First-principles data

1. Ni4Ta2O9 (space group P-3c1): r²SCAN magnetic moment 0.0 μB/atom
2. BaHg2Pd3 (space group No. 191): r²SCAN shear modulus μ 37 GPa, Young's modulus 98 GPa
3. rhombohedral antimony(III) telluride (space group No. 166): r2SCAN+D4 density 6.28 g/cm3 [experimental value: density 6.5 g/cm³ (rhombohedral)]
4. (010) BiCdCsTe3 surface (space group No. 63): band alignment in G0W0 (on r2SCAN's bands) G0W0 ionization potential 3.79 eV, EA (G0W0) 2.28 eV, G0W0 driving force for photocatalytic hydrogen evolution at pH 7 1.75 eV, G0W0 driving force for oxygen evolution at pH 7 -1.46 eV, min(HER margin, OER margin) at pH = 7 (G0W0, lowest-energy facet) -1.46 eV
5. (101) S2Sc4Te3 surface (space group No. 12): r²SCAN electron work function 3.6 eV
6. GaN2Ti4 (space group No. 63), dilute Os impurity: r²SCAN solution enthalpy ΔH_sol of osmium 0.21 eV, solution enthalpy ΔH_sol of Os at the solid solubility limit 1.25 eV, relaxation volume of the Os solute 0.9 Å3
7. KTaO3 (KTO) (space group No. 221), (310) facet: r²SCAN surface energy per unit area 1.1 J/m2
8. Hg2In2Te (space group R-3m): optB86b-vdW density 8.60 g/cm3, energy relative to competing phases 5 meV atom⁻¹, density of states at the Fermi level 0.31 per eV per atom
9. Ca3Sn (space group Pm-3m): r²SCAN average volume per atom 31 Å3/atom
10. Ca3LaP3 (space group No. 161): r2SCANh theoretical min. direct gap 2.02 eV, theoretical Eg^SOC 1.46 eV, density 3.37 g/cm3, energy relative to competing phases 6 meV atom⁻¹
11. Ga4Mn (space group No. 229): r²SCAN average volume per atom 17 Å3/atom
12. (310) Mg15NiS16 surface (space group No. 229): r²SCAN surface energy per unit area 0.7 J/m2
13. GaInSSe (space group No. 164): HSE theoretical min. direct gap 1.70 eV
14. CsCl-type RhIn (space group Pm-3m): r²SCAN density 10.99 g/cm3, energy relative to competing phases -46 meV atom⁻¹, atomization energy per atom 4.44 eV atom⁻¹, density of states at the Fermi level 0.64 per eV per atom
15. CTiV3 (space group No. 62), C_{i} center: r²SCAN interstitial carbon binding energy 1.32 eV, partial atomic volume of a single added C atom 4.8 Å3, change in total cell magnetisation on addition of one carbon atom 0.00 μB
16. FeCd3Zn4Sn8Sb16 (space group I-4): r2SCAN+rVV10 magnetic moment 0.0 μB/atom
17. P2Rh3Sr (space group No. 12): r²SCAN density 7.86 g/cm3, energy relative to competing phases 68 meV atom⁻¹, atomization energy per atom 5.08 eV atom⁻¹, density of states at the Fermi level 0.39 per eV per atom
18. Sb3Te2 (space group No. 166): r2SCAN+rVV10 formation energy from the elements -0.1 eV atom⁻¹
19. Ca2In2O5 (space group No. 46): r²SCAN average volume per atom 14 Å3/atom
20. C16Lu7MoNb8 (space group No. 2): r²SCAN formation energy from the elements -0.6 eV atom⁻¹
21. NbSb3O7 (space group C2221): r²SCAN formation energy from the elements -1.7 eV atom⁻¹
22. Ge3SiTi2 (space group No. 51), H_{i} center: r²SCAN interstitial hydrogen binding energy -1.05 eV, partial atomic volume of a single added H atom 4.4 Å3, change in total cell magnetisation on addition of one hydrogen atom 0.00 μB
23. Zr4Ni2N (space group Fd-3m): r²SCAN density 7.29 g/cm3, energy relative to competing phases 37 meV atom⁻¹, atomization energy per atom 6.09 eV atom⁻¹, density of states at the Fermi level 0.64 per eV per atom
24. Mg3O6W (space group No. 148): r2SCAN+U average volume per atom 11 Å3/atom